Computed values

CuTeF6 in P-1; r2SCAN (remark: without LO-TO splitting); ω_max(Γ): 512 cm⁻¹
ordered BaSe0.5S0.5 in Pmmn, #59; r2SCAN+rVV10 (remark: without LO-TO splitting); ω_max(Γ): 194 cm⁻¹